Crystal  Space group  System  Functional  Remark  Result
monoclinic hafnium oxide  P2_1/c  C_O-Va_O, 3-fold Hf-coordinated O site (mean distance 2.08 Å) and 3-fold Hf-coordinated O site (mean distance 2.08 Å), total magnetic moment 1 μB for q = +3 and 0 μB for q = +2, metastable configuration for q = +2  HSE06  it has rearranged away from the named sites; one charge is never the lowest (negative U); the host also self-traps holes; from an extrapolated curve; such barriers missed their lab check, and real ones can be far lower  ΔEb for hole capture, q = +2 (classical, from potential energy curves along the configuration coordinate) 0.54 eV
cubic calcium fluoride (CaF2)  Fm-3m  F_i defect, net magnetization 0 μB (q = +1), 1 μB (q = 0)  r²SCAN  the spin is unsure; may be a broken-symmetry spin state; one vibration describes it poorly; the carrier changes its orbital on the way; one charge would lose its carrier to a band; such barriers missed their lab check, and real ones can be far lower  ΔEb for hole capture, q = 0 (classical, from potential energy curves along the configuration coordinate) 0.29 eV
monoclinic zirconia  P2_1/c  Pd_Zr defect, μ_tot(q = -1) = 1 μB, μ_tot(q = -2) = 0 μB, q = -2 in a metastable atomic configuration  HSE06  a lower electronic state was found; the host also self-traps holes; such barriers missed their lab check, and real ones can be far lower  ΔEb for hole capture, q = -2 (classical, from potential energy curves along the configuration coordinate) 1.29 eV; Marcus activation energy for hole capture by the defect in charge state -2 1.07 eV
4H-SiC  P63mc  Mg on Si's site next to Si on C's site, on the hexagonal site of Si and the quasi-cubic site of C, net spin 1 μB at charge +1 and 0 μB at charge 0, in a metastable form at charge 0  HSE06  it has rearranged away from the named sites; one charge is never the lowest (negative U); such barriers missed their lab check, and real ones can be far lower  classical electron capture barrier at charge +1 from the configuration coordinate diagram 1.44 eV; Marcus activation energy for electron capture by the defect in charge state +1 1.04 eV; ΔEb for hole capture, q = 0 (classical, from potential energy curves along the configuration coordinate) 0.14 eV; Marcus activation energy for hole capture by the defect in charge state 0 0.02 eV
diamond cubic silicon  Fd-3m  As_Si-Cl_i, net magnetization 0 μB (q = +2), 1 μB (q = +1)  r²SCAN  one charge is never the lowest (negative U); the pair isn't bound at some charges; from an extrapolated curve; such barriers missed their lab check, and real ones can be far lower  ΔEb for hole capture, q = +1 (classical, from potential energy curves along the configuration coordinate) 0.01 eV
anatase TiO2  I41/amd  N on O's site, net spin 2 μB at charge +3 and 1 μB at charge +2, in a metastable form at charge +3  r²SCAN  one charge is never the lowest (negative U); a lower electronic state was found; one vibration describes it poorly; the host also self-traps holes; from an extrapolated curve; such barriers missed their lab check, and real ones can be far lower  ΔEb for hole capture, q = +2 (classical, from potential energy curves along the configuration coordinate) 0.12 eV; Marcus activation energy for hole capture by the defect in charge state +2 0.11 eV
monoclinic IGZO (InGaZnO4)  P2/m  Li_Zn-N_O, ordered-cation cell, O site, neighbours 2 Ga + 2 Zn, d_avg = 2.03 Å, M = 2 μB (q = +2), M = 1 μB (q = +1), metastable at q = +1  r²SCAN  one charge is never the lowest (negative U); from an extrapolated curve; such barriers missed their lab check, and real ones can be far lower  classical electron capture barrier at charge +2 from the configuration coordinate diagram 0.01 eV; Marcus activation energy for electron capture by the defect in charge state +2 0.02 eV; ΔEb for hole capture, q = +1 (classical, from potential energy curves along the configuration coordinate) 0.23 eV; Marcus activation energy for hole capture by the defect in charge state +1 0.21 eV
cubic gallium arsenide  -  F_As defect, net magnetization 0 μB (q = +2), 1 μB (q = +1)  r²SCAN  one charge is never the lowest (negative U); such barriers missed their lab check, and real ones can be far lower  classical electron capture barrier at charge +2 from the configuration coordinate diagram 0.06 eV; Marcus activation energy for electron capture by the defect in charge state +2 0.00 eV; ΔEb for hole capture, q = +1 (classical, from potential energy curves along the configuration coordinate) 0.00 eV; Marcus activation energy for hole capture by the defect in charge state +1 0.00 eV
beta-gallium oxide  -  Nb_Ga defect, Ga site, CN = 6 (O), d_avg = 2.00 Å, M = 0 μB (q = +2), 1 μB (q = +1)  HSE06  the host also self-traps holes; such barriers missed their lab check, and real ones can be far lower  ΔEb for hole capture, q = +1 (classical, from potential energy curves along the configuration coordinate) 1.09 eV; Marcus activation energy for hole capture by the defect in charge state +1 0.92 eV
rhombohedral LaAlO3  R-3c  Cu on Al's site, net spin 1 μB at charge -1 and 0 μB at charge -2  HISS  such barriers missed their lab check, and real ones can be far lower  classical electron capture barrier at charge -1 from the configuration coordinate diagram 0.00 eV; Marcus activation energy for electron capture by the defect in charge state -1 0.00 eV
wurtzite zinc oxide  P6_3mc  As_Zn defect, net magnetization 0 μB (q = +3), 1 μB (q = +2)  r²SCAN  one charge is never the lowest (negative U); from an extrapolated curve; such barriers missed their lab check, and real ones can be far lower  classical electron capture barrier at charge +3 from the configuration coordinate diagram 0.11 eV; Marcus activation energy for electron capture by the defect in charge state +3 0.15 eV; Marcus activation energy for hole capture by the defect in charge state +2 0.00 eV
wurtzite aluminum nitride  -  Pd_Al defect, net magnetization 2 μB (q = -1), 1 μB (q = -2)  HISS  such barriers missed their lab check, and real ones can be far lower  classical electron capture barrier at charge -1 from the configuration coordinate diagram 1.59 eV; Marcus activation energy for electron capture by the defect in charge state -1 1.41 eV
h-boron nitride  P6_3/mmc  H_i defect, net magnetization 1 μB (q = 0), 0 μB (q = -1)  r²SCAN  one charge is never the lowest (negative U); such barriers missed their lab check, and real ones can be far lower  classical electron capture barrier at charge 0 from the configuration coordinate diagram 0.66 eV; Marcus activation energy for electron capture by the defect in charge state 0 1.06 eV; ΔEb for hole capture, q = -1 (classical, from potential energy curves along the configuration coordinate) 1.38 eV; Marcus activation energy for hole capture by the defect in charge state -1 0.40 eV
ordered Hf0.5Zr0.5O2  Pc  C_O-H_i, O site, 2 Hf + 1 Zr neighbours at a mean 2.11 Å, net moment 1 μB at charge +2 and 0 μB at charge +1, metastable form at charge +1  r²SCAN  it has rearranged away from the named sites; one charge is never the lowest (negative U); such barriers missed their lab check, and real ones can be far lower  classical electron capture barrier at charge +2 from the configuration coordinate diagram 0.92 eV; Marcus activation energy for electron capture by the defect in charge state +2 0.78 eV
beta-silicon nitride  P6_3/m  Ge_Si-P_Si, μ_tot(q = -1) = 0 μB, μ_tot(q = -2) = 1 μB, q = -2 in a metastable atomic configuration  HISS  it has rearranged away from the named sites; one charge is never the lowest (negative U); such barriers missed their lab check, and real ones can be far lower  classical electron capture barrier at charge -1 from the configuration coordinate diagram 0.18 eV
α-alumina  R-3c  N_O defect, net magnetization 0 μB (q = +1), 1 μB (q = 0)  DD-r2SCAN  the spin is unsure; a lower electronic state was found; one vibration describes it poorly; such barriers missed their lab check, and real ones can be far lower  ΔEb for hole capture, q = 0 (classical, from potential energy curves along the configuration coordinate) 0.01 eV
zinc-blende gallium phosphide  -  Os_Ga defect, net magnetization 1 μB (q = 0), 2 μB (q = -1)  HISS  the spin is unsure; from an extrapolated curve; such barriers missed their lab check, and real ones can be far lower  classical electron capture barrier at charge 0 from the configuration coordinate diagram 0.62 eV
bixbyite indium oxide  Ia-3  N_O defect, net magnetization 0 μB (q = +5), 1 μB (q = +4)  HSE06  it has rearranged away from the named sites; an unsure charge correction; the same atoms are lower as another defect; the host also self-traps holes; such barriers missed their lab check, and real ones can be far lower  ΔEb for hole capture, q = +4 (classical, from potential energy curves along the configuration coordinate) 0.27 eV; Marcus activation energy for hole capture by the defect in charge state +4 0.26 eV
cubic BAs  F-43m  Cr on B's site, net spin 3 μB at charge 0 and 4 μB at charge -1  HSE06  the carrier changes its orbital on the way; from an extrapolated curve; such barriers missed their lab check, and real ones can be far lower  classical electron capture barrier at charge 0 from the configuration coordinate diagram 0.50 eV; ΔEb for hole capture, q = -1 (classical, from potential energy curves along the configuration coordinate) 1.72 eV
diamond-cubic Ge  Fd-3m  In on Ge's site next to a vacancy of Ge, net spin 0 μB at charge -1 and 1 μB at charge -2  DD-r2SCAN  it has rearranged away from the named sites; the spin is unsure; depends on the cell's size; such barriers missed their lab check, and real ones can be far lower  classical electron capture barrier at charge -1 from the configuration coordinate diagram 1.13 eV; Marcus activation energy for electron capture by the defect in charge state -1 1.60 eV; Marcus activation energy for hole capture by the defect in charge state -2 2.20 eV
2H-WS2  P63/mmc  Cl on S's site, net spin 0 μB at charge +1 and 1 μB at charge 0  r²SCAN  from an extrapolated curve; such barriers missed their lab check, and real ones can be far lower  classical electron capture barrier at charge +1 from the configuration coordinate diagram 0.04 eV
hexagonal lanthanum oxide  -  Si_La defect, net magnetization 0 μB (q = +1), 1 μB (q = 0)  DD-r2SCAN  one charge is never the lowest (negative U); depends on the cell's size; from an extrapolated curve; such barriers missed their lab check, and real ones can be far lower  classical electron capture barrier at charge +1 from the configuration coordinate diagram 0.01 eV; Marcus activation energy for electron capture by the defect in charge state +1 0.01 eV
α-quartz silica  P3_221  C_Si-Va_O, μ_tot(q = 0) = 0 μB, μ_tot(q = -1) = 1 μB, q = 0 in a metastable atomic configuration  HSE06  it has rearranged away from the named sites; such barriers missed their lab check, and real ones can be far lower  classical electron capture barrier at charge 0 from the configuration coordinate diagram 0.15 eV; Marcus activation energy for electron capture by the defect in charge state 0 0.15 eV; Marcus activation energy for hole capture by the defect in charge state -1 1.97 eV
zinc-blende indium phosphide  F-43m  Tc_In defect, net magnetization 1 μB (q = +1), 0 μB (q = 0)  HISS  such barriers missed their lab check, and real ones can be far lower  classical electron capture barrier at charge +1 from the configuration coordinate diagram 2.40 eV; ΔEb for hole capture, q = 0 (classical, from potential energy curves along the configuration coordinate) 0.33 eV; Marcus activation energy for hole capture by the defect in charge state 0 0.29 eV